Relaxed structures from a DFT study of the aqueous equilibrium [Fe(H3SiO4)(H2O)5]⁺ + H3SiO4⁻ ⇌ [Fe(H3SiO4)2(H2O)4] + H2O; ligand, in any protonation state: silicate

They can include metastable forms and fragments. Learned potentials proposed many of the starting structures.

A dissolved species (1 Fe, 14 H, 12 O and 2 Si atoms, quintet), relaxed in B3LYP-D4 in a continuum of water:
29
pbc="F F F"
Fe -0.795 -0.844 0.218
O -0.505 -1.203 -1.715
Si 0.754 -0.56 -2.457
O 2.195 -0.99 -1.778
O 0.626 1.109 -2.4
O 0.966 -1.008 -4.03
O 1.212 -0.264 0.662
Si 1.723 1.194 1.02
O 3.017 1.306 2.038
O 2.247 2.068 -0.276
O 0.419 1.978 1.735
O -2.931 -1.448 0.206
O -1.34 1.347 -0.359
O -0.344 -2.85 0.996
O -1.264 -0.154 2.268
H -2.286 1.549 -0.427
H -0.786 0.7 2.361
H -1.021 -3.289 1.534
H -3.111 -2.275 -0.268
H 0.265 -0.783 -4.658
H 1.791 1.848 -1.117
H -0.168 1.396 -1.903
H 2.932 0.902 2.913
H 2.103 -0.857 -0.801
H 0.468 -2.887 1.528
H 0.561 2.854 2.124
H -2.202 0.052 2.408
H -0.994 1.906 0.366
H -3.533 -0.796 -0.187

A dissolved species (1 Fe, 12 H, 11 O and 2 Si atoms, quintet), relaxed in B3LYP-D4 in a continuum of water:
26
pbc="F F F"
Fe -0.23 -1.249 0.094
O -0.44 -0.619 -1.738
Si -0.915 0.853 -2.135
O -1.891 1.521 -0.989
O 0.355 1.924 -2.274
O -1.686 0.93 -3.59
O -0.34 0.63 1.04
Si 0.785 1.69 1.406
O 2.181 0.825 1.728
O 0.466 2.649 2.716
O 1.084 2.814 0.245
O -1.953 -1.788 1.229
O 1.623 -1.67 1.039
O -0.19 -3.407 -0.412
H -0.971 -3.732 -0.888
H 2.055 -0.821 1.314
H 0.897 2.547 -0.684
H -2.159 -1.239 2.003
H 1.112 1.655 -2.816
H 0.35 2.203 3.568
H 0.568 -3.691 -0.948
H -2.367 0.265 -3.771
H 2.283 -2.19 0.555
H 3.005 1.304 1.9
H -1.518 1.305 -0.093
H -2.104 -2.708 1.501

A dissolved species (1 Fe, 10 H, 10 O and 2 Si atoms, quintet), relaxed in B3LYP-D4 in a continuum of water:
23
pbc="F F F"
Fe 0.323 -0.268 1.391
O 0.446 1.466 0.558
Si 0.286 1.902 -0.961
O 1.137 0.966 -2.034
O -1.293 1.672 -1.414
O 0.766 3.446 -1.268
O 0.149 -1.658 -2.267
Si -0.933 -1.944 -1.049
O -0.253 -1.795 0.395
O -1.557 -3.446 -1.314
O -2.251 -0.97 -1.242
O 2.054 -0.742 2.525
O -0.706 -0.149 3.246
H 2.108 -0.461 3.453
H -0.218 0.102 4.048
H -1.56 1.993 -2.29
H -2.049 -0.012 -1.303
H 0.515 4.137 -0.637
H -1.038 -4.206 -1.016
H 2.931 -0.578 2.144
H 0.588 -0.78 -2.251
H -1.547 0.333 3.283
H 2.105 0.992 -1.997

A dissolved species with 12 outer waters (1 Fe, 38 H, 24 O and 2 Si atoms, quintet), relaxed in B3LYP-D4 in a continuum of water:
65
pbc="F F F"
Fe -0.55 -0.172 0.415
O -0.121 -0.157 -1.584
Si 1.194 0.543 -2.185
O 2.554 0.083 -1.371
O 1.149 2.19 -2.127
O 1.364 0.049 -3.755
O 1.399 0.646 0.931
Si 1.626 2.129 1.492
O 2.871 2.29 2.551
O 1.976 3.213 0.303
O 0.208 2.572 2.253
O -2.549 -1.039 0.259
O -1.542 1.869 0.275
O 0.132 -2.196 0.906
O -0.908 0.052 2.588
H -2.507 1.794 0.369
H -0.68 0.983 2.791
H -0.543 -2.779 1.283
H -2.581 -1.905 -0.228
H 2.015 0.499 -4.313
H 1.701 2.935 -0.602
H 0.251 2.609 -2.245
H 2.921 1.621 3.278
H 2.36 0.226 -0.398
H 0.854 -2.122 1.577
H 0.211 3.402 2.794
H -1.849 -0.092 2.842
H -1.196 2.365 1.048
H -3.171 -0.418 -0.197
O -4.023 0.881 -0.94
H -3.531 0.801 -1.795
H -4.953 0.709 -1.15
O 2.755 -2.707 -1.543
H 1.81 -2.924 -1.696
H 2.764 -1.724 -1.516
O 3.03 0.271 4.386
H 2.329 0.278 5.055
H 2.775 -0.447 3.752
O 2.267 -1.412 2.377
H 2.954 -1.923 1.885
H 2.045 -0.616 1.814
O -0.053 -2.834 -2.168
H -0.026 -2.796 -3.15
H -0.102 -1.877 -1.911
O 3.979 -2.992 0.889
H 3.933 -3.907 1.205
H 3.505 -2.994 0.019
O 0.281 4.847 3.713
H -0.526 5.381 3.645
H 0.378 4.671 4.663
O -2.446 -3.411 -1.022
H -1.595 -3.288 -1.518
H -3.125 -3.531 -1.702
O 0.249 -2.231 -4.868
H 0.627 -1.378 -4.556
H -0.573 -1.991 -5.322
O -2.281 0.574 -2.999
H -1.498 0.206 -2.501
H -2.406 0.008 -3.774
O -1.36 3.125 -2.214
H -1.789 2.405 -2.722
H -1.473 2.826 -1.283
O -3.538 -0.694 2.799
H -3.665 -1.509 3.309
H -3.313 -0.989 1.885

A dissolved species with 12 outer waters (1 Fe, 36 H, 23 O and 2 Si atoms, quintet), relaxed in B3LYP-D4 in a continuum of water:
62
pbc="F F F"
Fe -0.754 -0.729 -0.508
O -1.315 0.434 -1.98
Si -1.91 1.92 -1.793
O -2.49 2.104 -0.25
O -0.752 3.078 -1.991
O -3.136 2.248 -2.83
O -0.407 0.853 0.897
Si 0.878 1.795 1.064
O 2.174 0.99 0.412
O 1.216 2.188 2.63
O 0.719 3.268 0.348
O -2.142 -1.625 0.834
O 1.28 -1.345 -0.363
O -1.025 -2.617 -1.669
H -1.106 -3.363 -1.037
H 1.815 -0.543 -0.116
H 0.249 3.282 -0.518
H -2.075 -1.241 1.744
H -0.08 2.937 -2.712
H 1.111 1.456 3.303
H -0.204 -2.779 -2.178
H -3.851 1.562 -2.846
H 1.574 -1.665 -1.253
H 3.083 1.381 0.513
H -1.821 1.74 0.39
H -2.006 -2.601 0.905
O 4.574 2.155 0.788
H 5.273 1.523 1.013
H 4.369 2.63 1.633
O 1.104 2.56 -3.868
H 0.945 3.017 -4.708
H 0.892 1.61 -4.045
O 0.766 0.2 4.364
H -0.14 0.007 4.037
H 1.304 -0.588 4.109
O 1.471 -2.248 -2.889
H 1.142 -1.476 -3.418
H 2.173 -2.668 -3.408
O 0.305 -0.067 -4.006
H -0.363 0.095 -3.274
H -0.217 -0.275 -4.796
O -1.242 -4.169 0.63
H -0.341 -4.03 1.015
H -1.545 -5.039 0.93
O -4.379 0.014 0.079
H -3.745 -0.702 0.288
H -3.812 0.817 0.064
O -1.649 -0.092 3
H -1.192 0.388 2.242
H -2.379 0.48 3.278
O 2.285 -1.992 3.658
H 1.914 -2.49 2.891
H 3.162 -1.704 3.365
O -5.012 0.261 -2.593
H -4.835 0.047 -1.643
H -4.749 -0.532 -3.084
O 3.636 3.433 3.022
H 2.745 3.006 2.975
H 4.013 3.14 3.865
O 1.251 -3.367 1.471
H 1.324 -2.654 0.788
H 1.928 -4.018 1.23

A dissolved species (1 Fe, 13 H, 9 O and 1 Si atoms, charge +1, quintet), relaxed in B3LYP-D4 in a continuum of water:
24
pbc="F F F"
Fe -0.366 -0.479 -0.692
O 1.373 0.058 0.072
Si 1.624 0.932 1.371
O 0.962 0.288 2.753
O 0.811 2.365 1.16
O 3.207 1.181 1.745
O -1.208 -0.894 1.371
O -2.375 -0.945 -1.403
O -1.179 1.598 -0.588
O 0.061 -2.612 -0.897
O 0.207 -0.221 -2.796
H 1.472 -0.378 3.239
H 0.762 2.994 1.895
H 3.824 1.37 1.022
H -2.028 -0.409 1.553
H -0.568 -0.574 2.044
H -3.075 -0.36 -1.069
H -2.684 -1.847 -1.223
H -1.152 2.081 -1.429
H -0.573 2.087 0.016
H -0.33 -3.202 -0.233
H -0.118 -3.032 -1.753
H 0.348 0.697 -3.08
H 1.005 -0.698 -3.075

A dissolved species (1 Fe, 11 H, 8 O and 1 Si atoms, charge +1, quintet), relaxed in B3LYP-D4 in a continuum of water:
21
pbc="F F F"
Fe 0.278 -0.094 0.903
O -0.452 1.041 -0.455
Si -0.818 0.96 -2.001
O -2.398 1.253 -2.357
O -0.39 -0.57 -2.501
O -0.086 2.088 -2.952
O 2.35 -0.482 0.982
O 0.689 1.396 2.44
O -0.888 -1.054 2.375
O 0.139 -1.968 -0.25
H -3.067 0.758 -1.862
H -0.573 -0.844 -3.412
H 0.881 2.141 -2.917
H 2.679 -1.367 0.756
H 2.882 -0.174 1.733
H 1.316 2.099 2.206
H -0.076 1.851 2.826
H -0.785 -0.82 3.312
H -1.015 -2.016 2.346
H -0.612 -2.531 -0.001
H -0.053 -1.669 -1.172

A dissolved species (1 Fe, 13 H, 9 O and 1 Si atoms, charge +1, quintet), relaxed in B3LYP-D4 in a continuum of water:
24
pbc="F F F"
Fe -0.463 0.451 0.604
O 0.136 0.712 -1.25
Si 1.027 -0.242 -2.148
O 1.415 0.308 -3.65
O 0.223 -1.692 -2.278
O 2.481 -0.463 -1.383
O -0.973 -0.12 2.654
O -1.111 -1.665 0.152
O 1.601 -0.203 1.244
O 0.016 2.462 1.317
O -2.533 1.087 0.313
H 0.704 0.396 -4.302
H 0.633 -2.427 -2.759
H 3.145 -1.06 -1.758
H -0.586 0.443 3.344
H -1.925 -0.14 2.845
H -0.748 -2.311 0.777
H -0.715 -1.899 -0.718
H 2.117 -0.362 0.421
H 1.6 -1.054 1.709
H -0.706 3.002 1.676
H 0.739 2.537 1.961
H -2.858 1.837 0.837
H -3.217 0.403 0.39

A dissolved species (1 Fe, 13 H, 9 O and 1 Si atoms, charge +1, quintet), relaxed in B3LYP-D4 in a continuum of water:
24
pbc="F F F"
Fe 0.713 -0.024 0.471
O -0.353 1.282 -0.542
Si -1.677 1.035 -1.38
O -2.901 0.335 -0.502
O -2.346 2.39 -2.031
O -1.307 -0.085 -2.548
O 0.773 -1.417 -1.304
O 2.684 0.706 -0.112
O -1.157 -0.993 1.3
O 0.852 1.151 2.311
O 1.682 -1.696 1.492
H -3.504 0.915 -0.012
H -1.753 3.05 -2.419
H -2.016 -0.446 -3.102
H 0.051 -1.119 -1.903
H 0.552 -2.332 -1.074
H 3.202 0.146 -0.713
H 3.303 0.986 0.58
H -1.182 -1.954 1.168
H -1.926 -0.646 0.797
H 1.735 1.379 2.642
H 0.366 0.815 3.081
H 2.638 -1.768 1.343
H 1.571 -1.709 2.457

A dissolved species with 12 outer waters (1 Fe, 37 H, 21 O and 1 Si atoms, charge +1, quintet), relaxed in B3LYP-D4 in a continuum of water:
60
pbc="F F F"
Fe 0.52 0.067 0.285
O -0.571 0.956 -1.139
Si -1.837 0.345 -1.923
O -3.072 0.003 -0.86
O -2.393 1.372 -3.07
O -1.409 -1.092 -2.588
O 0.674 -1.829 -0.985
O 2.444 0.78 -0.38
O -1.399 -0.79 1.222
O 0.58 1.666 1.746
O 1.444 -1.213 1.821
H -3.511 0.796 -0.442
H -2.053 2.305 -3.061
H -2.093 -1.77 -2.851
H -0.025 -1.715 -1.675
H 0.362 -2.564 -0.415
H 3.006 0.066 -0.746
H 2.935 1.213 0.357
H -1.299 -1.765 1.241
H -2.147 -0.6 0.613
H 1.507 1.846 2.016
H 0.067 1.419 2.551
H 2.377 -1.52 1.655
H 1.448 -0.801 2.699
O 3.318 1.953 1.932
H 3.796 2.795 1.968
H 3.907 1.28 2.365
O -1.079 0.552 3.605
H -1.367 0.016 2.829
H -1.862 1.053 3.877
O -1.494 3.338 -0.132
H -1.048 2.492 -0.397
H -0.971 3.684 0.607
O 4.883 -0.027 2.905
H 4.673 -0.309 3.809
H 4.607 -0.779 2.331
O -4.659 -2.232 -0.952
H -4.46 -2.776 -0.175
H -4.109 -1.419 -0.845
O 3.368 -1.63 -1.35
H 2.406 -1.845 -1.396
H 3.769 -1.937 -2.176
O -0.239 -3.308 1.188
H -0.271 -4.191 1.585
H 0.448 -2.803 1.673
O -3.994 2.263 0.263
H -3.136 2.754 0.251
H -4.212 2.148 1.2
O -3.273 -2.897 -3.208
H -2.927 -3.803 -3.181
H -3.832 -2.804 -2.395
O 3.936 -2.038 1.257
H 3.879 -1.981 0.269
H 4.132 -2.964 1.465
O 1.024 2.377 -2.846
H 0.539 1.821 -2.183
H 1.823 2.671 -2.386
O -1.309 3.88 -2.908
H -1.429 3.968 -1.94
H -0.393 3.525 -2.982

A dissolved species (1 Fe, 12 H, 11 O and 2 Si atoms, quintet), relaxed in B3LYP-D4 in a continuum of water:
26
pbc="F F F"
Fe 1.22 0.019 -0.339
O -1.608 1.589 -1.935
Si -2.064 0.238 -1.061
O -2.884 0.701 0.287
O -0.744 -0.599 -0.779
O -3.238 -0.549 -1.921
O 1.1 -0.068 1.603
Si -0.157 -0.662 2.392
O -1.369 0.463 2.605
O -0.878 -1.897 1.574
O 0.206 -1.187 3.912
O 1.806 -1.654 -1.541
O 0.948 1.902 -1.278
O 3.36 0.541 -0.481
H -2.267 2.278 -2.106
H -2.384 0.689 1.135
H -3.016 -0.811 -2.827
H -1.115 1.323 2.972
H -0.929 -1.646 0.613
H 1.006 -1.722 4.017
H 1.141 -2.353 -1.645
H 2.652 -2.103 -1.386
H 0.041 1.974 -1.67
H 1.583 2.22 -1.938
H 3.609 1.405 -0.117
H 3.982 -0.091 -0.086

A dissolved species (1 Fe, 10 H, 10 O and 2 Si atoms, quintet), relaxed in B3LYP-D4 in a continuum of water:
23
pbc="F F F"
Fe -0.485 1.337 -0.061
O 1.135 1.138 0.958
Si 2.235 -0.01 0.819
O 2.609 -0.069 -0.809
O 1.768 -1.497 1.331
O 3.597 0.241 1.709
O -2.001 0.166 0.053
Si -2.031 -1.372 0.479
O -3.314 -2.153 -0.206
O -0.623 -2.175 0.107
O -2.083 -1.654 2.098
O 0.45 1.079 -2.029
O -0.976 3.314 -0.579
H 3.182 -0.783 -1.126
H 0.924 -1.825 0.946
H 4.057 1.086 1.596
H -3.714 -1.748 -0.989
H -0.405 -2.282 -0.831
H -2.789 -1.234 2.609
H -0.053 0.523 -2.645
H 1.277 0.578 -1.827
H -1.657 3.802 -0.089
H -1.102 3.539 -1.515

A dissolved species (1 Fe, 12 H, 11 O and 2 Si atoms, quintet), relaxed in B3LYP-D4 in a continuum of water:
26
pbc="F F F"
Fe 0.923 -1.072 -0.195
O 0.254 2.502 0.724
Si 0.819 2.321 -0.821
O 0.123 0.923 -1.322
O 2.416 2.105 -0.927
O 0.461 3.638 -1.719
O -2.412 -1.053 1.364
Si -2.232 -1.314 -0.257
O -0.79 -1.873 -0.633
O -3.507 -2.24 -0.727
O -2.419 0.124 -1.079
O 0.295 -0.079 1.66
O 1.63 -2.862 0.95
O 2.703 -0.424 -0.64
H 1.142 -3.67 0.72
H 0.262 0.901 1.563
H -3.154 0.709 -0.839
H -0.861 0.798 -1.298
H 3.421 -0.748 -0.078
H -3.637 -3.097 -0.295
H 2.674 1.118 -0.804
H 2.563 -3.083 0.795
H -1.596 -0.703 1.776
H -0.405 4.061 -1.614
H 0.82 -0.264 2.455
H 0.508 3.283 1.24

A dissolved species with 12 outer waters (1 Fe, 38 H, 24 O and 2 Si atoms, quintet), relaxed in B3LYP-D4 in a continuum of water:
65
pbc="F F F"
Fe 0.143 -0.223 1.005
O -1.568 -1.59 1.009
Si -3.014 -1.129 0.518
O -3.202 -1.267 -1.116
O -4.265 -2.042 1.102
O -3.239 0.445 0.988
O 1.056 -1.131 -0.574
Si 0.368 -2.331 -1.41
O -0.865 -1.759 -2.367
O 1.465 -3.121 -2.34
O -0.333 -3.458 -0.443
O 1.636 1.396 1.252
O 1.139 -1.425 2.526
O -1.011 0.71 2.636
O -0.889 1.177 -0.39
H -2.364 -1.446 -1.62
H -4.447 -1.984 2.051
H -4.04 0.939 0.67
H -0.665 -0.987 -2.954
H 2.299 -2.642 -2.56
H -0.894 -2.973 0.221
H 2.578 1.125 1.391
H 1.616 2.017 0.487
H 1.633 -0.907 3.207
H 0.46 -1.958 2.999
H -1.891 0.934 2.273
H -0.62 1.508 3.047
H -1.76 1.427 -0.034
H -0.387 1.991 -0.59
O 2.016 0.649 -2.341
H 1.668 0.042 -1.629
H 2.787 0.166 -2.693
O -1.098 -2.838 3.289
H -1.389 -2.379 2.448
H -1.596 -2.406 3.999
O 0.911 2.403 3.66
H 1.033 3.351 3.82
H 1.236 2.233 2.742
O 3.762 -1.611 -2.708
H 3.948 -1.614 -1.74
H 4.553 -1.973 -3.134
O 3.62 -1.548 0.044
H 3.7 -2.43 0.437
H 2.639 -1.418 -0.116
O -4.318 0.895 -2.472
H -3.539 1.434 -2.747
H -3.929 0.098 -2.045
O -5.319 1.766 -0.103
H -5.012 1.566 -1.028
H -5.245 2.728 -0.009
O 1.228 2.868 -1.006
H 1.654 2.24 -1.635
H 1.524 3.758 -1.248
O 2.64 0.17 4.198
H 2.1 0.987 4.2
H 3.28 0.305 3.466
O 4.105 0.427 1.812
H 4.911 0.914 1.586
H 4.047 -0.334 1.176
O -2.095 2.384 -3.245
H -1.754 2.82 -2.449
H -1.406 1.714 -3.47
O -0.223 0.442 -3.845
H 0.659 0.595 -3.414
H -0.04 0.297 -4.786

A dissolved species with 12 outer waters (1 Fe, 36 H, 23 O and 2 Si atoms, quintet), relaxed in B3LYP-D4 in a continuum of water:
62
pbc="F F F"
Fe 0.439 0.331 -0.407
O -2.117 2.543 -0.711
Si -2.766 1.044 -1.075
O -3.914 0.685 0.048
O -1.534 0.022 -1.112
O -3.614 1.135 -2.475
O -0.029 0.082 1.482
Si -1.268 -0.775 2.037
O -2.553 0.188 2.431
O -1.85 -1.798 0.872
O -0.856 -1.679 3.34
O 1.229 -1.542 -1.067
O 0.467 2.326 -1.257
O 2.578 0.72 -0.12
H -2.702 3.315 -0.718
H -3.563 0.533 0.956
H -3.065 1.12 -3.3
H -2.332 1.069 2.837
H -1.847 -1.334 -0.006
H 0.117 -1.831 3.441
H 0.686 -2.33 -1.323
H 1.899 -1.841 -0.411
H -0.467 2.625 -1.116
H 0.582 2.283 -2.245
H 2.734 1.564 0.348
H 2.96 -0.012 0.412
O -0.231 -3.695 -1.868
H -0.661 -4.075 -1.057
H 0.289 -4.412 -2.26
O 2.493 0.61 4.368
H 3.415 0.842 4.18
H 1.951 1.241 3.826
O 0.582 1.907 -3.898
H 0.945 0.978 -3.905
H 1.137 2.42 -4.503
O -1.97 0.907 -4.641
H -1.126 1.371 -4.444
H -1.764 -0.031 -4.462
O -1.44 -4.429 0.444
H -0.807 -4.772 1.093
H -1.588 -3.483 0.699
O 2.138 3.361 0.679
H 2.588 4.206 0.532
H 1.552 3.216 -0.1
O -1.32 -1.53 -3.277
H -1.428 -0.961 -2.463
H -1.06 -2.404 -2.918
O 1.257 -0.693 -3.811
H 0.322 -1.012 -3.742
H 1.61 -0.916 -2.929
O -1.81 2.613 3.391
H -1.935 2.731 4.345
H -0.83 2.583 3.258
O 1.87 -1.864 3.472
H 2.131 -0.975 3.839
H 2.242 -2.518 4.083
O 3.041 -1.763 0.986
H 2.645 -1.868 1.887
H 3.87 -2.263 0.997
O 0.843 2.156 2.842
H 1.304 2.717 2.18
H 0.528 1.365 2.313
